We ran r²SCAN molecular dynamics on one impact of a neutral 50 eV Ar atom on adsorbate-free TiN(100) (impacting along the normal, in-plane distances 0.63 Å from the uppermost N and 1.49 Å from Ti 0.2 Å below the top, at 0 K) (remark: one trajectory, not a mean) and found that its kinetic energy of the retained atoms at the end of the 401 fs run is 9.93 eV, its final potential energy gain after 401 fs is 9.47 eV and its dissipated energy E_diss from damping that mimics the surrounding solid (end of run, 401 fs) is 20.95 eV.
When gaseous SbCl2(OiPr) (name: dichloro(isopropoxo)antimony) is calculated with binary-encounter-Bethe (BEB) theory on G0W0 levels//ωB97X-D3(BJ) (remark: not checked against measurements), the k_ion (Maxwellian electrons, k_BT = 2 eV) is 4e-16 m³/s, the k_ion (Maxwellian electrons, k_BT = 3 eV) is 3.8e-15 m³/s, the k_ion (Maxwellian electrons, k_BT = 5 eV) is 2.7e-14 m³/s and the k_ion (Maxwellian electrons, k_BT = 10 eV) is 1.5e-13 m³/s.
We ran PBEsol on the band of the symmetric C-H stretch of CH2 bonded to C and Si (mixed with the symmetric C-H stretch of CH2 bonded to two C; one mode per cell) at the reacting site after the step Si-H* + Si(nPr)Cl3 → Si-Si(nPr)Cl2* + HCl on 2×1-reconstructed (100) face of silicon with one hydrogen atom chemisorbed on every dimer atom (computational cell 1.2 nm² in area) (remark: not checked against measurements; the product may have lower forms) and found that its infrared intensity I_⊥ (per cell, field perpendicular to the surface plane) is 2.3 km/mol.
We ran PBEsol on r²SCAN geometries on interstitial Mg in amorphous Ru₄₆W₂₈N₂₆ (optimized from starting points in the largest free-volume pockets, avg. over sites) (remark: the same calculation in r2SCAN missed its lab check; a learned potential made the glass; the glass settled further at some sites; single hops understate the barrier to diffusion) and found that its lowest barrier for a single hop is 1.36 eV and its E_sol at the saddle point of the easiest hop, referenced to bulk Mg is 0.72 eV.
We ran HSE06 (relaxed in HSE06) on hydrogen interstitial defect in a-In-Si-O, In/Si = 14/1 (number of atoms: 152, sample index: 6, Fermi level: CBM, reference: ½H₂) (remark: a learned potential made the glass; not checked against measurements) and found that its formation energy E^f[X^q] of the lowest-energy site, q = +1 is -1.65 eV and its defect formation energy at the lowest-energy site (q = -1, only the hydride counted for q = -1) is 1.30 eV.
We ran r2SCAN on a Ga atom (bonded to 4 O; 2.82 Å from the defect) at interstitial H (charge +1; as a hydroxyl; nearest metals Zn at 2.4 Å, Zn at 2.4 Å, Zn at 2.5 Å, In at 2.8 Å and Ga at 2.8 Å) in amorphous In-Ga-Zn-O (In:Ga:Zn = 1:3:6) (remark: such values missed their lab check; a learned potential made the glass; includes a lasting rearrangement of the glass) and found that its ⁷¹Ga C_Q is -9.8 MHz and its η (EFG) is 0.83.
When an H atom (neighbours Ga at 1.56 Å (which has 3 O), In at 2.30 Å (5 O); nearest O at 2.67 and 2.69 Å) at an O vacancy holding one H (charge -1; as H on metal; the missing O was bonded to 2 In and 2 Ga; nearest metals Ga at 1.8 Å, In at 2.3 Å, In at 2.6 Å, Ga at 3.4 Å and Ga at 3.5 Å) in amorphous In-Ga oxide (In:Ga = 3:1) is calculated with r2SCAN (remark: such values missed their lab check, which had only other elements; a learned potential made the glass; the structure isn't a minimum in HSE06; it may ionize in a larger cell; metals trap two of the electrons, and in HSE06 such forms are almost never as stable as charge +1; includes a lasting rearrangement of the glass), the ²H quadrupole coupling C_Q (eQV_zz/h) is 0.080 MHz and the η (EFG) is 0.16.
When the intermediate in the aqueous oxidation of the Si-H bond of SiH2(SiH3)-H (a cluster model of silicon) by H2O2 with HF (3 further explicit waters, etchant at 1 mol/L, its parts already together, multistep oxidation; at this point: adduct) is calculated with B3LYP-D4/C-PCM, the Si(central)–H(leaving) bond length is 1.584 Å, the Si–F bond distance (new bond) is 1.890 Å and the ∠(new bond, bond to LG) is 180 degrees.
When the aqueous cleavage of the Si-O bond of Si(OSiH3)(OH)2-OSiH3 (a cluster model of SiO2) by acid hydrolysis with H3O⁺ (1 further explicit water, etchant at 1 mol/L, associative path) is calculated with LC-ωPBE-D3(BJ)/SMD//B3LYP-D4 (remark: this method missed its lab check; with so few waters the barrier may be far off), the ΔG‡(25 °C, largest rise from reactants or any earlier minimum) is 80.3 kJ mol⁻¹ and the base-10 logarithm of the per-bond Eyring rate in s⁻¹ at 25 °C and an etchant concentration of 1 mol L⁻¹ is -1.3.
When Pt on Ba's site in rhombohedral BaTiO3 in R3m is calculated with r2SCAN (remark: the spin is unsure; this charge state isn't settled), the Pt site-projected magnetic moment inside the PAW augmentation sphere, defect charge +5 is 0.19 Bohr magnetons and the Pt site-projected magnetic moment inside the PAW augmentation sphere, defect charge +1 is 0.56 Bohr magnetons.
We ran r2SCAN on Hf on In's site next to Mg on In's site in bixbyite In2O3 in Ia-3 (charge 0, on the In site with 6 O at 2.13 to 2.23 Å and the In site with 6 O at 2.18 Å, atom: Hf with 6 O at 2.04 to 2.18 Å, part of the defect) and found that its QTAIM atomic charge of Hf in the ground state is 2.62 e.
When aqueous Si-F bond hydrolysis in the halogen-etched Si model cluster Si(SiH₃)₃-F (no extra explicit waters, [etchant] = 1 mol/L, direct path with no adduct formed) is calculated with ωB97M-V/SMD//B3LYP-D4 (remark: this method missed its lab check), the ΔG‡(25 °C, largest rise from reactants or any earlier minimum) is 126.9 kJ mol⁻¹ and the log10 of the Eyring rate constant per bond (s⁻¹) in pure water at 25 °C is -9.4.
We ran HISS on the F-decorated V_O near the interface between Al₂O₃ and GaN(0001) (interface 2, GaN (000-1) (N face)/amorphous Al₂O₃, d = 1.1 Å into the Al₂O₃) (remark: one site in one model; not checked against measurements) and found that its F binding energy at fixed charge state q = +1 (free-atom reference, positive = bound) is 7.24 eV.
When a C atom (bonded to O and 2 C; one of 2 alike) of intact adsorbed acetylacetone (enol) on pristine InP (110) facet (θ = 0.68 nm⁻²) is calculated with PBEsol ΔSCF on r²SCAN+rVV10 geometries (remark: not checked against measurements; less sure, as electrons probably drifted into a level that the hole pulls down), the C 1s core-level shift (CLS) vs. C bonded to O and 2 C in gas-phase Hacac (C–O 1.25 Å, C–C 1.43–1.50 Å) is -1.13 eV.
When the aqueous half-reaction [Ru(NH3)6(H2O)]⁴⁺ + e⁻ ⇌ [Ru(NH3)6]³⁺ + H2O is calculated with ωB97M-V/C-PCM//B3LYP-D4 with no outer waters and a literature proton hydration energy (remark: the same calculation in ωB97M-V/SMD missed its lab check), the E°_red (vs. SHE) is 3.23 V.
We ran HISS on V_O near the interface of SiO₂ on Si₀.₇₅Ge₀.₂₅(001), Si₀.₇₅Ge₀.₂₅ lattice-matched in plane to Si (5.7 Å into the amorphous SiO2 from interface 1, total charge 0, reaction: Si-Si + HF → Si-F + H-Si) (remark: one path at one site in one model; an end point may not be fully relaxed; not checked against measurements) and found that its transition-state energy relative to the isolated neutral site and gas-phase HF is 1.46 eV and its E_FS − E(site⁰) − E(HF, gas) is -2.89 eV.
When Hf at the Al position paired with Zn at the Al position in aluminium nitride (AlN) (charge -1, spin 1/2, about Cs symmetry, nucleus: Al with 4 N at 1.89 to 1.93 Å, 2.99 Å from the atom with the most spin, mean of 2 alike) is calculated with PBEsol on HSE06 geometries (remark: the isotropic part lacks core polarization), the isotropic hyperfine parameter a for ²⁷Al is 22.3 MHz and the ²⁷Al dipolar hyperfine coupling b (A_∥ = a_iso + 2b) is 6.67 MHz.
When initially clean Ge(100)-p(2×2) with buckled dimers after adsorption of 9.4 S atoms per nm² (periodic surface cell, 1.28 nm² in area) is calculated with r²SCAN+rVV10 (remark: a rebuilt layer, which a real surface needn't reach; this method missed its lab check on level shifts), the VBM of the upper half of the slab vs. vacuum is -6.12 eV and the CBM of the slab's upper half vs. vacuum is -5.20 eV.
When gaseous AlCl2(OMe) (name: dichloro(methoxo)aluminium) is calculated with binary-encounter-Bethe (BEB) theory on Hartree-Fock orbitals with an ωB97M-V threshold (remark: not checked against measurements), the k_ion (Maxwellian electrons, k_BT = 2 eV) is 1.5e-16 m³/s, the k_ion (Maxwellian electrons, k_BT = 3 eV) is 1.7e-15 m³/s and the k_ion (Maxwellian electrons, k_BT = 5 eV) is 1.3e-14 m³/s.
When the reaction Si-N-H* + AlMe3 → Si-N-AlMe2* + CH4 (next cycle's ligand exchange; following N-H* + SiCl4 → N-SiCl3* + HCl and then N-SiCl3* + NH3 → N-SiCl2(NH2)* + HCl and then N-SiCl2(NH2)* + NH3 → N-SiCl(NH2)2* + HCl and then N-SiCl(NH2)2* + NH3 → N-Si(NH2)3* + HCl; the grafted Si is bonded to one NH of the surface) on β-Si₃N₄(0001) (NH₂: 6.0/nm², NH: 6.0/nm²) (simulation box cross-sectional area: 1.50 nm2) is calculated with transition-state theory on RPBE//r²SCAN+rVV10 (remark: r2SCAN+rVV10 missed its lab check on barriers), the log10 of the reaction rate per free site (s⁻¹) from the gas phase at 1 Torr and 300 °C is -5.6, the log10 of the reaction rate per free site (s⁻¹) from the gas phase at 1 Torr and 400 °C is -4.9, the log10 of the rate constant (s⁻¹) for reaction from the adsorbed state at 100 °C is -2.2, the log10 of the rate constant (s⁻¹) for reaction from the adsorbed state at 200 °C is 0.8, the log10 of the rate constant (s⁻¹) for reaction from the adsorbed state at 300 °C is 2.7 and the log10 of the rate constant (s⁻¹) for reaction from the adsorbed state at 400 °C is 4.0.
We ran r2SCAN on Ru at the Ga position in Al₃GaP₄ in #215 (ordered alloy) (remark: the spin is unsure) and found that its no. of unpaired electrons for defect charge +1 is 0.0, its no. of unpaired electrons for defect charge 0 is 1, its no. of unpaired electrons for defect charge -1 is 2, its no. of unpaired electrons for defect charge -2 is 3, its Ru site-projected magnetic moment inside the PAW augmentation sphere, defect charge 0 is 0.52 Bohr magnetons and its Ru site-projected magnetic moment inside the PAW augmentation sphere, defect charge -1 is 1.07 Bohr magnetons.
We ran r2SCAN on Cu at the Ga position paired with Si at the Ga position in gallium monoarsenide (GaAs) (charge -1, Cs symmetry, local vibrational mode: the 2nd highest of 3) and found that its ²⁸Si→³⁰Si isotope shift of the harmonic frequency for the defect's Si atom is -9.9 1/cm.
We ran DD-r²SCAN on a C interstitial in 3C-carborundum (spin magnetic moments of 1 and 2 μB in charge states +1 and 0, respectively) (remark: the spin is unsure) and found that its ε(1+/0) − E_v is 1.77 eV and its E_c − ε(1+/0) is 0.84 eV.
We ran r²SCAN+rVV10 + harmonic transition-state theory on rescaled r²SCAN geometries and vibrations on C migration by the interstitial mechanism in RuTi in Pm-3m (remark: not checked against measurements) and found that its log₁₀ D (D in m²/s) at 100 °C is -30.8, its log₁₀ D (D in m²/s) at 400 °C is -19.9, its log₁₀ D (D in m²/s) at 800 °C is -14.9, its effective activation energy of diffusivity, −k_B d(ln D)/d(1/T), at 400 °C is 1.81 eV and its log10 D_0 (D_0 in m²/s, T = 400 °C) is -6.4.